First-principles data

lithium lead bromide (LiPbBr₃) (space group R3c)
functional: G0W0 from r²SCAN, before the exciton
calculated G₀W₀ quasiparticle gap (excitonic effects neglected): 5.18 eV

KCl3 (space group Pnma)
functional: G0W0 from r²SCAN, before the exciton
calculated G₀W₀ quasiparticle gap (excitonic effects neglected): 5.45 eV

SrBi2O6 (space group P-31m)
functional: G0W0 from r²SCAN, before the exciton
calculated G₀W₀ quasiparticle gap (excitonic effects neglected): 3.13 eV

magnesium tin iodide (MgSnI₄) (space group P3̄m1)
functional: G0W0 from r²SCAN, before the exciton
calculated G₀W₀ quasiparticle gap (excitonic effects neglected): 3.14 eV